{"formula": "Ti-Mn-Rh compound Ti4Mn3Rh", "sg": "P4/mmm, no. 123", "case": "-3% [110] uniaxial strain", "xc": "AM05", "density of states within about 0.2 eV of the Fermi level [states/eV per atom]": 0.854}
{"formula": "Ti-Ta-Ir-Ni compound TiTaIrNi5", "sg": "Pmm2, no. 25", "case": "-1.5% biaxial strain in (010), no Poisson relaxation", "xc": "HSE12", "remark": "doubtful", "density of states within about 0.2 eV of the Fermi level [states/eV per atom]": 0.179}